With r2SCAN, we obtain for Al on Pt's site paired with one Pt vacancy in PtAl (P213) (remark: not checked against measurements) a migration volume of 5.8 Å³, a Vineyard attempt frequency of 17 THz and a magnitude of the saddle's imaginary frequency of 2.6 THz.
Calculations on Cl_O in amorphous Ga-Zn oxide (Ga:Zn = 5:1) (O site originally coordinated by three Ga at 1.84, 1.92 and 1.96 Å, Fermi level at the CBM, relative to ½Cl2 and ½O2) with HSE06 (relaxed in HSE06) (remark: a learned potential made the glass; not checked against measurements; one site in one model) yield a formation energy (charge +1) of 3.09 eV and a formation energy (charge -1) of 3.81 eV.
With HSE06-D3(BJ)//r2SCAN+rVV10, we obtain for the reaction [C4H7O2]* + HfCl4 → Cl* + [C4H7O2]HfCl3 at a full inhibitor layer of butanoic acid (bound by nPrCOOH + OH* → C4H7O2* + H2O; 3.4 per nm²) on amorphous SiO2 film surface with an areal OH density of 4.1/nm² (1.45 nm² of surface per supercell) (remark: not checked against measurements; an unconfirmed saddle; one patch of a glass that a learned potential made; the slab has a lower form) a transition-state energy (relative to the separated reactants) of -0.09 eV and an activation barrier (from the adsorbed state) of 1.56 eV.
Calculations on an isolated Be⁰–Xe⁰ atom pair (for the lowest state found, signed by the polarity of the xenon end) with scalar-relativistic r2SCAN yield a dipole moment (2.6 Å apart) of 3.08 D, a dipole moment (2.8 Å apart) of 2.27 D, a dipole moment (3 Å apart) of 1.63 D, a dipole moment (3.25 Å apart) of 1.03 D, a dipole moment (3.5 Å apart) of 0.63 D and a dipole moment (3.75 Å apart) of 0.37 D.
With HSE06-D3(BJ)//r2SCAN+rVV10, we obtain for the etch step CF3I(g) → CF3 (on 1 O and 1 Zr) + I (on 2 Zr) (CF3I breaking its C-I bond) on clean (-111) face of ZrO2 in the monoclinic phase (simulation box with 1.33 nm² in-plane area) (remark: not checked against measurements) an adsorption energy before reaction (negative if bound) of -0.76 eV and a reaction energy (from the separated reactants to the product) of -3.13 eV.
With HISS, we obtain for an O vacancy with added S near the interface of SiO2 on Si3N4 (at a depth of 0.2 Å in amorphous Si3N4 from interface 1) (remark: one site in one model; shallow levels aren't counted) a stable charge across the gap of amorphous Si3N4 of 0.00 e.
Calculations on a Zn atom (neighbours O at 1.94, 1.95 and 1.97 Å; H at 1.78 Å; nearest metal Zn at 2.97 Å; 1.78 Å from the defect) at an O vacancy holding two H (charge 0; as two H on metals; the missing O was bonded to 2 In and 2 Zn; nearest metals In at 2.1 Å, Zn at 2.2 Å, Zn at 2.3 Å, In at 2.3 Å and Zn at 3.3 Å) in amorphous ternary oxide containing indium and zinc in a mole ratio of 2 to 1 with r2SCAN (remark: such values missed their lab check; a learned potential made the glass) yield a quadrupole coupling C_Q of ⁶⁷Zn of 29.1 MHz and a field-gradient asymmetry η of 0.56.
Calculations on the reaction RhCp(CO)* → Rh(Cp)* + CO* on Al/Rh-terminated RhAl(110) with rev-vdW-DF2 (remark: this method missed its lab check) yield an activation barrier from the adsorbed reactant of 0.50 eV.
With r2SCAN+rVV10, we obtain for the reaction Cl(g) → Cl(surface) on initially bare Al(111), after adsorbing 1.2 Cl per nm² (0.83 nm² cell) (remark: this method missed its lab check) a mean reaction energy (from zero up to this coverage) of -3.54 eV.
Calculations on an O atom (bonded to 1 In and 2 Ga at 1.82 to 2.10 Å) (the lower in coupling of 2 such) in amorphous InGaZnO4 of low density (4.75 g/cm³) (defect-free, quenched sample 4) with HSE06 on r2SCAN geometries (remark: such values missed their lab check; a learned potential made the glass) yield a quadrupole coupling C_Q of ¹⁷O of 4.07 MHz.
With HSE06-D3(BJ)//r2SCAN+rVV10, we obtain for the reaction O-[C5H13O2Si]* + Hf(NMe2)4 → O-Hf(NMe2)3* + [C5H13O2Si]NMe2 (Hf(NMe2)4 = tetrakis(dimethylamido)hafnium) at a full inhibitor layer of trimethoxy(propyl)silane (bound by Si(nPr)(OMe)3 + H* → SiC5H13O2* + CH4O; 1.6 per nm²), less one molecule per cell, on amorphous Ta2O5 film surface with an areal OH density of 4.7/nm² (1.27 nm² of surface per supercell) (remark: not checked against measurements; one patch of a glass that a learned potential made; other bonds change too; the slab has a lower form) a reaction energy (from the separated reactants to the adsorbed products) of 0.03 eV and a reaction energy (from the separated reactants to the separated products) of -1.45 eV.
Calculations on Os2B3 (P63/mmc) (r2SCAN structure) with HSE06 yield a mean Fermi velocity of 9.40 ×10⁵ m/s.
With CCSD(T)//PBE0-D3(BJ), we obtain for the gas-phase reaction AlBr2I → AlBr2 + I (remark: not checked against measurements) a reaction enthalpy at 298 K of 329.9 kJ/mol.
With HSE06, we obtain for a substitutional C dopant paired with C in an interstitial position in diamond cubic elemental silicon (Fd-3m, #227) (minimum-energy configuration at every charge state) a lowest principal value of the elastic dipole (positive if it expands the crystal) (charge -1, Fermi level at the valence band top) of -11.5 eV, a middle principal value of the elastic dipole (positive if it expands the crystal) (charge -1, Fermi level at the valence band top) of -11.3 eV and a highest principal value of the elastic dipole (positive if it expands the crystal) (charge -1, Fermi level at the valence band top) of 6.4 eV.
With transition-state theory with Eckart tunneling on r2SCAN-D4//ωB97X-D3(BJ), we obtain for gas-phase ligand exchange between Rh(CH2CHCH2)3 and SiH2Cl2 to form RhH(CH2CHCH2)2 and SiHCl2CH2CHCH2 (remark: not checked against measurements; part of the path wasn't followed, so the barrier may be higher) a log10 of the rate constant in cm³ molecule⁻¹ s⁻¹ (100 °C, high-pressure limit) of -26.3, a log10 of the rate constant in cm³ molecule⁻¹ s⁻¹ (200 °C, high-pressure limit) of -24.0, a log10 of the rate constant in cm³ molecule⁻¹ s⁻¹ (300 °C, high-pressure limit) of -22.5 and a log10 of the rate constant in cm³ molecule⁻¹ s⁻¹ (400 °C, high-pressure limit) of -21.4.
With harmonic transition-state theory on rev-vdW-DF2, we obtain for the reaction Cu(iPr-amd)* → Cu* + iPr-amd* on Al-terminated θ-CuAl2(001) precovered with 15.9 Al per nm² (1.83 nm² cell, iPr-amd: N,N'-diisopropylacetamidinate) (remark: this method missed its lab check on clean surfaces' barriers; the barrier may be too high, as the path starts above the reactants' lowest state; the saddle has no imaginary mode on a rigid slab; may be too fast, as any rise to the separated fragments isn't counted) a log10 of the forward rate constant in s⁻¹ (200 °C) of 9.5, a log10 of the forward rate constant in s⁻¹ (300 °C) of 10.2, a log10 of the forward rate constant in s⁻¹ (400 °C) of 10.6 and a log10 of the reaction probability per collision from the gas (300 °C) of 0.0.
Calculations on aluminum vacancies in zinc-blende aluminium arsenide (defects of charge -3 at 1 × 10²⁰ cm⁻³, no scattering by free electrons or holes) with r2SCAN + T-matrix and Boltzmann transport (remark: this method missed its lab check on dopants that give free carriers; the defect's scattering is probably a little low; the change in the bonds probably reaches beyond the atoms calculated; a lower structure may have been missed; this charge state may not be the stable one) yield a reduction of the lattice thermal conductivity at 300 K of 70 % and an added thermal resistivity at 300 K of 24 m K/kW.
Calculations on the reaction [C5H4N]* + Hf(NMe2)4 → NMe2* + [C5H4N]Hf(NMe2)3* (Hf(NMe2)4 = tetrakis(dimethylamido)hafnium) at a full inhibitor layer of pyridine (bound by pyridine → C5H4N* + ½ H2; 4.7 per nm²) on clean W(110) (1.48 nm² periodic slab, gas held at 10 Pa) with transition-state theory on r2SCAN+rVV10 (remark: not checked against measurements; from a constrained structure, not a true saddle; with estimated vibrations) yield a log10 of the prefactor of the reaction from the adsorbed state in s⁻¹ (250 °C) of 8.5 and a log10 of the rate constant of the reaction from the adsorbed state in s⁻¹ (250 °C) of -30.3.
Calculations on H_i near the SiO2/Si-strained Si0.5Ge0.5(001) interface (site in a-SiO2 at 1.8 Å from interface no. 1, coordinated by 1 Si in the +1 state and by 1 Si in the -1 state) with HISS (remark: one site in one model; the same calculation in HSE06 missed its lab check) yield a transition level above valence band of Si0.5Ge0.5 (0/-1) of 0.62 eV.
With rev-vdW-DF2, we obtain for adsorbed OH on the silicon-terminated (111) surface of CoSi2 already bearing 5.4 SiCl per square nanometer (slab area 1.12 × 10⁻¹⁴ cm² per cell) (remark: this method missed its lab check on clean surfaces) a formation energy (against H2O(g) and H2(g)) of -0.76 eV and a change in adsorption energy from the clean surface (positive if weaker) of -0.06 eV.
Calculations on tetragonal (P42/nmc) ZrO2 with Al on 6.25% of the cation sites and compensating vacancies on 1.56% of the O sites (clamped to the polar phase's (111) plane at 0% biaxial strain, in its own lowest orientation, one quasi-random Zr30Al2O63 cell) with PBEsol (remark: the same calculation in r2SCAN+rVV10 missed its lab check) yield a mean static permittivity (at fixed strain) of 44.0, a static permittivity normal to the film (at fixed strain, with its fourfold axis at about 55° to the film's normal) of 38.0, a lowest principal static permittivity (at fixed strain) of 20.4, a middle principal static permittivity (at fixed strain) of 48.0 and a highest principal static permittivity (at fixed strain) of 63.8.
With ωB97M-V/SMD//B3LYP-D4, we obtain for the aqueous cleavage of the Si-F bond of Si(OSiH3)(OH)2-F (a cluster model of fluorinated SiO2) by water (associative pathway in pure water, 3 extra explicit H2O) (remark: this method missed its lab check) an electronic energy of the reactant complex relative to the separated reactants of -43.8 kJ/mol, an electronic energy of the first transition state relative to the separated reactants (Si-O forms) of -16.4 kJ/mol, an electronic energy of the first intermediate relative to the separated reactants (adduct) of -27.7 kJ/mol, an electronic energy of the second transition state relative to the separated reactants (H transfer) of -10.1 kJ/mol, an electronic energy of the second intermediate relative to the separated reactants (adduct) of -14.6 kJ/mol and an electronic energy of the third transition state relative to the separated reactants (Si-F breaks) of 18.1 kJ/mol.
Calculations on the reaction C3H7Cl2Si* + H* → C3H8 + Cl2Si* at a full inhibitor layer of trichloro(propyl)silane (bound by Si(nPr)Cl3 + H* → SiC3H7Cl2* + HCl; 2.7 per nm²) on amorphous Al2O3 with 7.2 OH per nm² (1.11 nm² cell) with transition-state theory on ωB97M-V//r2SCAN+rVV10 (remark: r2SCAN+rVV10 missed its lab check on layers' densities and losses; a lower path may exist; one patch of a glass that a learned potential made; the saddle may be that of another motion; the slab has a lower form; with estimated vibrations) yield a log10 of the rate constant of the forward reaction in s⁻¹ (250 °C) of -10.6.
With B3LYP-D4/C-PCM, we obtain for the second saddle point along the reaction coordinate for Si–N cleavage by OH⁻ in water (SiCN modeled as a Si(NH2)3-N(CH3)2 cluster) (3 further explicit waters, etchant at 1 mol/L, associative path; at this point: H transfer) a Si-N distance (bond to the leaving group) of 1.967 Å and a magnitude of the imaginary frequency of 992 cm-1.
With a collision-limit estimate on CCSD(T)//PBE0-D3(BJ), we obtain for the gas-phase reaction BCl2(StBu) → BCl2 + StBu (remark: not checked against measurements) a log10 of an upper bound on the high-pressure rate constant in s⁻¹ (200 °C) of -27.2, a log10 of an upper bound on the high-pressure rate constant in s⁻¹ (300 °C) of -19.0 and a log10 of an upper bound on the high-pressure rate constant in s⁻¹ (400 °C) of -13.3.
Calculations on C on the N site in β-trisilicon tetranitride (P63/m, #176) (2c site, 3 silicon neighbours, average distance 1.73 Å, chemical potentials fixed at the pure-element values) with HSE06 (remark: not checked against measurements) yield a formation energy with Fermi level in mid gap of 3.18 eV, a most stable charge with Fermi level in mid gap of -1 e, a formation energy with Fermi level at valence band top (charge +1) of 2.48 eV, a formation energy with Fermi level at valence band top (charge 0) of 3.61 eV and a formation energy with Fermi level at valence band top (charge -1) of 6.07 eV.
With rev-vdW-DF2 on r2SCAN+rVV10 geometries, we obtain for the reaction B-C + HF → B-F + H-C of one molecule with one B-C bond in a-SiBCN (8 at.% H, Si28B24N54C8H10 supercell) (one typical scissile bond (1.57 Å), attack at B bearing 2 N and 1 C, leaving-group C attached to 2 B and 2 Si at 108°, 113° and 114° to the scissile bond) (remark: the same calculation in r2SCAN+rVV10 missed its lab check on reaction energies; the glass is a bond-switching model; this glass's gap and easiest reactions may be those of defects; the molecule splits at another bond first) a reaction energy (from the free gas and the empty glass, negative if favourable) of -0.71 eV.
Calculations on Cu on Ti's site in anatase TiO2 (I41/amd) (charge -1, spin 1, about D2d symmetry, nucleus: O with 2 Ti at 1.90 to 1.91 Å and 1 Cu at 1.99 Å, 1.99 Å from the atom with the most spin, mean of 2 alike) with PBEsol on HSE06 geometries yield an isotropic ¹⁷O hyperfine coupling a of -21.0 MHz, an axial ¹⁷O hyperfine coupling b (A∥ = a + 2b) of -14.1 MHz, a quadrupole coupling eQVzz/h of ¹⁷O of 2.86 MHz and a net spin on the atom (in its Voronoi cell) of 0.180 electrons.
Calculations on gaseous MoCl(CO)2 (name: dicarbonylchloromolybdenum) with ωB97X-D3(BJ) (remark: a ground state's spin is unsure) yield a zero-point energy of 0.458 eV, a lowest harmonic wavenumber of 41 cm-1 and a highest harmonic wavenumber of 2126 cm-1.
Calculations on the gas-phase reaction Ir(acac)3 + H2 → IrH(acac)2 + Hacac (acac: acetylacetonato) with transition-state theory on ωB97M-V//PBE0-D3(BJ) (remark: not checked against measurements; oxidative addition wasn't searched) yield a log10 of the rate per molecule in s⁻¹ under 100 Pa of the co-reactant (200 °C) of -13.5, a log10 of the rate per molecule in s⁻¹ under 100 Pa of the co-reactant (300 °C) of -10.1 and a log10 of the rate per molecule in s⁻¹ under 100 Pa of the co-reactant (400 °C) of -7.8.
With PBEsol, we obtain for NiAl (nickel monoaluminide) (Pm-3m, #221) (uniaxial tension along [100] superimposed on a constant hydrostatic pressure of 8 GPa, other stress components relaxed, stress and strain relative to the hydrostatic state) (remark: not checked against measurements; in r2SCAN an instability sets in before the peak) an ideal tensile strength (first peak of the true stress) of 51.2 GPa and an engineering tensile strain at the peak stress of 62.5 %.
Calculations on the reaction Ru(EtCp)2* → Ru(EtCp)* + (EtCp)* on Ru(0001) precovered with 5.0 H per nm² (1.59 nm² cell) with RPBE//rev-vdW-DF2 (remark: the search may have missed a lower arrangement of the layer; a lower path, on which other bonds change too, may exist; the path may rise further; only an estimate, as no saddle converged; the reactant is unbound in this method, so this means little) yield an activation barrier from the adsorbed reactant of 2.05 eV.